DFT results

When a neutral Sn monovacancy (site 2 of 2) in Ag3Cu3Sn2 [Pmm2, #25] (biaxially strained by -0.75% in the (100) plane (ordered-cell indices), supercell of 32 atoms) is calculated with r2SCAN, the density of states N(E) averaged over approximately EF ± 0.4 eV is 0.268 states/eV per atom.

When Mn [Im-3m, #229] is calculated with SCAN (remark: doubtful), the density of states N(E) averaged over approximately EF ± 0.4 eV is 1.716 states/eV per atom.